1. monoclinic PtNb$_{2}$S$_{6}$ (space group C2/m, No. 12), 1.5 GPa: GFN1-xTB (tight binding) (remark: doubtful: it relaxed to a cell whose proportions differ from the given one's by over 8%) DOS near E$_{F}$ (about ±0.2 eV) 0.352 states/eV per atom
2. trigonal HfSnS$_{2}$Te$_{2}$ (space group P$\bar{3}$m1, No. 164), +1% isotropic strain within the (0001) plane: rev-vdW-DF2 DOS near E$_{F}$ (about ±0.2 eV) 0.203 states/eV per atom, mean biaxial stress (tension positive) 1.080 GPa